Computed values

When a free-standing HfO2 slab (parent phase: monoclinic P21/c, orientation: (011), cation layers: 8) (5 H2O adsorbed on each surface per 37 Å² cell) is calculated with r2SCAN+rVV10 (remark: not checked against measurements; some molecules are loosely bound and turn easily; sensitive to the arrangement of H; the k-mesh can miss a band edge), the E_vac − E_CBM averaged over both faces is 1.15 eV. When a free-standing (101) film of 8 cation layers cut from polar orthorhombic (Pca21) Hf0.5Zr0.5O2 (polar axis c, Hf and Zr in alternate planes, with 3 H2O taken up on each face and 1 × (H⁺ taken off on the positive face and H⁺ added on the negative face) per 37 Å² cell) is calculated with r2SCAN+rVV10 (remark: not checked against measurements; sensitive to the arrangement of H; the k-mesh can miss a band edge), the EA (negative polar face) is 1.07 eV. When an unsupported (100) thin film of fluorite-structured CeO2 (Fm-3m) with 6 cation layers (both surfaces substituted, each with 1 × (3 O → 2 N) per 29 Å²) is calculated with HSE06 on r2SCAN+rVV10 geometries (remark: not checked against measurements; the k-mesh can miss a band edge), the electron affinity measured from the bulk EC to the mean of the two surface vacuum levels is 2.70 eV. We ran one-shot HSE06 on r2SCAN+rVV10 orbitals and geometries on a wurtzite ZnO (11-20) slab model (space group P63mc, 10 cation layers, no substrate) (1 O removed per 29 Å² of each surface, with 2 Cl added in place of each) (remark: not checked against measurements; the k-mesh can miss a band edge) and found that its electron affinity measured from the bulk EC to the mean of the two surface vacuum levels is 5.01 eV. When an unsupported orthorhombic SnO2(100) film (α-PbO2 type, Pbcn, 2 cation layers) (Miller indices referred to a 4.7 × 5.7 × 5.2 Å cell, clean surface) is calculated with HSE06 on r2SCAN+rVV10 geometries (remark: not checked against measurements; the k-mesh can miss a band edge), the electron affinity measured from the bulk EC to the mean of the two surface vacuum levels is 6.46 eV. When a freestanding anatase (I41/amd) TiO2 (101) slab with 6 cation layers (bare 2×1 supercell of 39 Å² with 1 Hf substituting for Ti, dopants in cation layer 2 from the surface) is calculated with one-shot HSE06 on r2SCAN+rVV10 orbitals and geometries (remark: not checked against measurements; one-shot gaps come out too wide in this compound; the k-mesh can miss a band edge), the depth of the conduction band minimum below the vacuum level of the face near the dopants is 4.31 eV, the electron affinity of the far surface is 4.22 eV and the calculated energy gap (counting any surface states) is 4.16 eV. When a free-standing (001) film of 6 cation layers cut from α-PbO2-type (Pbcn) TiO2 (indexed on a 4.5 × 5.5 × 4.9 Å cell, 2×1 cell, with 2 HF taken up on each face per 50 Å² cell) is calculated with one-shot HSE06 on r2SCAN+rVV10 orbitals and geometries (remark: not checked against measurements; sensitive to the arrangement of H; one-shot gaps come out too wide in this compound; the k-mesh can miss a band edge), the electron affinity measured from the bulk EC to the mean of the two surface vacuum levels is 4.09 eV. When a free-standing (010) film of 10 cation layers cut from θ (C2/m) Al2O3 (indexed on a 11.8 × 2.9 × 5.6 Å cell, with 6 H2O taken up on each face per 64 Å² cell) is calculated with one-shot HSE06 on r2SCAN+rVV10 orbitals and geometries (remark: not checked against measurements; sensitive to the arrangement of H; the k-mesh can miss a band edge), the electron affinity measured from the bulk EC to the mean of the two surface vacuum levels is 0.06 eV. We ran r2SCAN+rVV10 on an isolated slab of 6 cation layers cleaved from bulk rutile GeO2 (P42/mnm) along the (100) plane (double-sided adsorption, 3 HF per side per (2×2) cell of 51 Å²) (remark: not checked against measurements; sensitive to the arrangement of H; the k-mesh can miss a band edge) and found that its E_vac − E_CBM(bulk) at the surface with the higher vacuum level is 5.98 eV and its electron affinity from the bulk CBM at the surface with the lower vacuum level is 5.46 eV. We ran one-shot HSE06 on r2SCAN+rVV10 orbitals and geometries on an isolated slab of 6 cation layers cleaved from bulk rutile TiO2 (P42/mnm) along the (110) plane (2×1 cell, bare, 2 La on Ti sites and 1 O vacancy per 38 Å² cell, dopants in the outermost cation layer) (remark: not checked against measurements; one-shot gaps come out too wide in this compound; the k-mesh can miss a band edge) and found that its depth of the conduction band minimum below the vacuum level of the face near the dopants is 4.15 eV, its electron affinity of the far surface is 4.37 eV and its calculated energy gap (counting any surface states) is 3.96 eV. We ran r2SCAN+rVV10 on an isolated slab with 8 metal-atom layers built from bulk ferroelectric Pca21 ZrO2 in the (101) orientation (bulk P along [001], HF surface density of 1 per 37 Å² on each of the two faces) (remark: not checked against measurements; it may have no barrier to the lower form; sensitive to the arrangement of H; only metastable; the k-mesh can miss a band edge) and found that its bulk-based EA of the positively polarized surface is 2.35 eV and its bulk-referenced electron affinity (negative polarization face) is 4.31 eV. When a free-standing (101) film of 6 cation layers cut from tetragonal (P42/nmc) HfO2 (indexed on a 3.6 × 3.6 × 5.2 Å cell, bare, doped with 1 Ba for Hf and 1 O vacancy per 45 Å² cell, dopants in the middle layers) is calculated with one-shot HSE06 on r2SCAN+rVV10 orbitals and geometries (remark: not checked against measurements; includes the doped film's leaving its phase; the k-mesh can miss a band edge), the electron affinity of the surface with the higher vacuum level is 2.23 eV.